| Compound | Space group | Functional | Result |
|---|---|---|---|
| C$_{12}$H$_{18}$MoN$_{6}$O$_{3}$ | R$\bar{3}$, no. 148 | r2SCAN+rVV10 | 15 component of the elastic stiffness tensor in Voigt notation 4.1 GPa |
| C10H14O5 | P-1 | r2SCAN+rVV10 | 45 component of the elastic stiffness tensor in Voigt notation 0.3 GPa; 46 component of the elastic stiffness tensor in Voigt notation 1.0 GPa; 56 component of the elastic stiffness tensor in Voigt notation -2.3 GPa |
| ZrGa | Cmcm, no. 63 | r2SCAN | 44 component of the elastic stiffness tensor in Voigt notation 62.8 GPa; 55 component of the elastic stiffness tensor in Voigt notation 137 GPa; 66 component of the elastic stiffness tensor in Voigt notation 70.9 GPa |
| Co$_{2}$PdGa$_{3}$ | P4/mmm, no. 123 | r2SCAN | 11 component of the elastic stiffness tensor in Voigt notation 231 GPa; 12 component of the elastic stiffness tensor in Voigt notation 146 GPa; 13 component of the elastic stiffness tensor in Voigt notation 143 GPa; 33 component of the elastic stiffness tensor in Voigt notation 237 GPa; 44 component of the elastic stiffness tensor in Voigt notation 87.8 GPa; 66 component of the elastic stiffness tensor in Voigt notation 95.8 GPa |
| BaSF | C2/m | r2SCAN | 44 component of the elastic stiffness tensor in Voigt notation 19.6 GPa; 55 component of the elastic stiffness tensor in Voigt notation 31.5 GPa; 66 component of the elastic stiffness tensor in Voigt notation 27.4 GPa; 15 component of the elastic stiffness tensor in Voigt notation -4.8 GPa; 25 component of the elastic stiffness tensor in Voigt notation -4.3 GPa; 35 component of the elastic stiffness tensor in Voigt notation -1.9 GPa |
| Mn(SO$_{4}$)F | P$\bar{1}$, no. 2 | r2SCAN+U | 45 component of the elastic stiffness tensor in Voigt notation 16.8 GPa; 46 component of the elastic stiffness tensor in Voigt notation 0.6 GPa; 56 component of the elastic stiffness tensor in Voigt notation -8.2 GPa |
| C$_{10}$H$_{8}$CuN$_{2}$O$_{6}$PV | P$\bar{1}$, no. 2 | r2SCAN+rVV10 | 11 component of the elastic stiffness tensor in Voigt notation 50.9 GPa; 12 component of the elastic stiffness tensor in Voigt notation 15.1 GPa; 13 component of the elastic stiffness tensor in Voigt notation 19.6 GPa; 22 component of the elastic stiffness tensor in Voigt notation 41.6 GPa; 23 component of the elastic stiffness tensor in Voigt notation 13.3 GPa; 33 component of the elastic stiffness tensor in Voigt notation 29.8 GPa |
| Hf$_{2}$MnFe$_{3}$ | R$\bar{3}$m, no. 166 | r2SCAN | 11 component of the elastic stiffness tensor in Voigt notation 291 GPa; 12 component of the elastic stiffness tensor in Voigt notation 97.2 GPa; 13 component of the elastic stiffness tensor in Voigt notation 72.5 GPa; 33 component of the elastic stiffness tensor in Voigt notation 278 GPa; 44 component of the elastic stiffness tensor in Voigt notation 79.9 GPa; 14 component of the elastic stiffness tensor in Voigt notation 8.8 GPa |
| Dy2GeO5 | C2/c | r2SCAN | 44 component of the elastic stiffness tensor in Voigt notation 48.9 GPa; 55 component of the elastic stiffness tensor in Voigt notation 72.5 GPa; 66 component of the elastic stiffness tensor in Voigt notation 44.7 GPa; 15 component of the elastic stiffness tensor in Voigt notation -11.7 GPa; 25 component of the elastic stiffness tensor in Voigt notation -3.7 GPa; 35 component of the elastic stiffness tensor in Voigt notation 22.0 GPa |
| Y$_{2}$AlSiC | P2$_{1}$/m, no. 11 | r2SCAN | 11 component of the elastic stiffness tensor in Voigt notation 174 GPa; 12 component of the elastic stiffness tensor in Voigt notation 58.6 GPa; 13 component of the elastic stiffness tensor in Voigt notation 54.7 GPa; 22 component of the elastic stiffness tensor in Voigt notation 195 GPa; 23 component of the elastic stiffness tensor in Voigt notation 44.8 GPa; 33 component of the elastic stiffness tensor in Voigt notation 148 GPa |
| Ba$_{2}$Ga$_{7}$Al | P$\bar{4}$m2, no. 115 | r2SCAN | 11 component of the elastic stiffness tensor in Voigt notation 92.7 GPa; 12 component of the elastic stiffness tensor in Voigt notation 32.3 GPa; 13 component of the elastic stiffness tensor in Voigt notation 36.8 GPa; 33 component of the elastic stiffness tensor in Voigt notation 95.5 GPa; 44 component of the elastic stiffness tensor in Voigt notation 42.4 GPa; 66 component of the elastic stiffness tensor in Voigt notation 42.2 GPa |
| Bi12O16F5 | P-1 | r2SCAN | 44 component of the elastic stiffness tensor in Voigt notation 33.9 GPa; 55 component of the elastic stiffness tensor in Voigt notation 33.5 GPa; 66 component of the elastic stiffness tensor in Voigt notation 37.2 GPa; 14 component of the elastic stiffness tensor in Voigt notation 11.4 GPa; 15 component of the elastic stiffness tensor in Voigt notation 10.4 GPa; 16 component of the elastic stiffness tensor in Voigt notation -21.6 GPa |
| InAl$_{2}$CrSe$_{6}$ | C2/c, no. 15 | r2SCAN | 11 component of the elastic stiffness tensor in Voigt notation 98.9 GPa; 12 component of the elastic stiffness tensor in Voigt notation 40.3 GPa; 13 component of the elastic stiffness tensor in Voigt notation 40.9 GPa; 22 component of the elastic stiffness tensor in Voigt notation 106 GPa; 23 component of the elastic stiffness tensor in Voigt notation 46.4 GPa; 33 component of the elastic stiffness tensor in Voigt notation 110 GPa |
| TiV$_{2}$S$_{4}$ | C2/m, no. 12 | r2SCAN | 11 component of the elastic stiffness tensor in Voigt notation 142 GPa; 12 component of the elastic stiffness tensor in Voigt notation 45.1 GPa; 13 component of the elastic stiffness tensor in Voigt notation 61.2 GPa; 22 component of the elastic stiffness tensor in Voigt notation 144 GPa; 23 component of the elastic stiffness tensor in Voigt notation 68.2 GPa; 33 component of the elastic stiffness tensor in Voigt notation 153 GPa |
| RuC$_{3}$O$_{3}$Br$_{2}$ | C2/m, no. 12 | r2SCAN+rVV10 | 11 component of the elastic stiffness tensor in Voigt notation 20.6 GPa; 12 component of the elastic stiffness tensor in Voigt notation 6.1 GPa; 13 component of the elastic stiffness tensor in Voigt notation 10.7 GPa; 22 component of the elastic stiffness tensor in Voigt notation 25.7 GPa; 23 component of the elastic stiffness tensor in Voigt notation 8.6 GPa; 33 component of the elastic stiffness tensor in Voigt notation 20.5 GPa |
| C$_{9}$H$_{14}$CdKN$_{3}$O$_{10}$ | P$\bar{1}$, no. 2 | r2SCAN+rVV10 | 44 component of the elastic stiffness tensor in Voigt notation 11.0 GPa; 55 component of the elastic stiffness tensor in Voigt notation 11.2 GPa; 66 component of the elastic stiffness tensor in Voigt notation 18.0 GPa; 14 component of the elastic stiffness tensor in Voigt notation 8.9 GPa; 15 component of the elastic stiffness tensor in Voigt notation 3.6 GPa; 16 component of the elastic stiffness tensor in Voigt notation 5.9 GPa |
| Ca$_{4}$LuO(BO$_{3}$)$_{3}$ | Cm, no. 8 | r2SCAN | 46 component of the elastic stiffness tensor in Voigt notation 6.5 GPa |
| SrYAuSi$_{3}$ | Fmmm, no. 69 | r2SCAN | 44 component of the elastic stiffness tensor in Voigt notation 50.3 GPa; 55 component of the elastic stiffness tensor in Voigt notation 68.4 GPa; 66 component of the elastic stiffness tensor in Voigt notation 45.8 GPa |
| Sr$_{3}$Cu$_{2}$P$_{4}$ | C2/m, no. 12 | r2SCAN | 46 component of the elastic stiffness tensor in Voigt notation 6.9 GPa |
| FeSnF$_{4}$ | P$\bar{1}$, no. 2 | r2SCAN+U | 44 component of the elastic stiffness tensor in Voigt notation 25.0 GPa; 55 component of the elastic stiffness tensor in Voigt notation 20.4 GPa; 66 component of the elastic stiffness tensor in Voigt notation 29.3 GPa; 14 component of the elastic stiffness tensor in Voigt notation 1.2 GPa; 15 component of the elastic stiffness tensor in Voigt notation 12.8 GPa; 16 component of the elastic stiffness tensor in Voigt notation -7.0 GPa |
| Ta$_{2}$Nb$_{3}$Mo$_{2}$ | R$\bar{3}$m, no. 166 | r2SCAN | 11 component of the elastic stiffness tensor in Voigt notation 261 GPa; 12 component of the elastic stiffness tensor in Voigt notation 185 GPa; 13 component of the elastic stiffness tensor in Voigt notation 166 GPa; 33 component of the elastic stiffness tensor in Voigt notation 310 GPa; 44 component of the elastic stiffness tensor in Voigt notation 71.6 GPa; 14 component of the elastic stiffness tensor in Voigt notation -27.0 GPa |
| Ba$_{2}$MgIn$_{4}$Al$_{3}$ | P$\bar{4}$m2, no. 115 | r2SCAN | 11 component of the elastic stiffness tensor in Voigt notation 76.1 GPa; 12 component of the elastic stiffness tensor in Voigt notation 28.2 GPa; 13 component of the elastic stiffness tensor in Voigt notation 27.8 GPa; 33 component of the elastic stiffness tensor in Voigt notation 87.7 GPa; 44 component of the elastic stiffness tensor in Voigt notation 36.8 GPa; 66 component of the elastic stiffness tensor in Voigt notation 30.6 GPa |
| Ca$_{2}$Pd$_{4}$Sn$_{3}$Ge | P$\bar{4}$m2, no. 115 | r2SCAN | 11 component of the elastic stiffness tensor in Voigt notation 107 GPa; 12 component of the elastic stiffness tensor in Voigt notation 60.3 GPa; 13 component of the elastic stiffness tensor in Voigt notation 86.6 GPa; 33 component of the elastic stiffness tensor in Voigt notation 119 GPa; 44 component of the elastic stiffness tensor in Voigt notation 16.6 GPa; 66 component of the elastic stiffness tensor in Voigt notation 16.5 GPa |
| LaPdAgZn | R3m, no. 160 | r2SCAN | 11 component of the elastic stiffness tensor in Voigt notation 125 GPa; 12 component of the elastic stiffness tensor in Voigt notation 66.3 GPa; 13 component of the elastic stiffness tensor in Voigt notation 55.7 GPa; 33 component of the elastic stiffness tensor in Voigt notation 95.7 GPa; 44 component of the elastic stiffness tensor in Voigt notation 23.4 GPa; 14 component of the elastic stiffness tensor in Voigt notation 1.4 GPa |